- NH3 adsorbed on the Rh(111) surface precovered with 7.0 × 10^14 Cl atoms/cm², supercell area of 1.01 nm²: rev-vdW-DF2 minimum bond length from adsorbed-species nitrogen to surface rhodium 2.10 Å, intramolecular N–H bond length of the adsorbed species 1.03 Å